Computed values

When SnGeC2 (Cmmm) is calculated with BLYP (remark: doubtful), the static ε_r is 12.7.